Computed values

With DFT (r2SCAN), we obtain for dilute-limit Ru incorporation in AlB2-type TiB$_2$ a heat of solution of Ru on Ti's site of 0.67 eV, a heat of solution of Ru on Ti's site at saturation of 1.61 eV, a change of volume by one atom of Ru on Ti's site of -0.2 Å³ and a binding energy of Ru on Ti's site with a vacancy of 0.94 eV.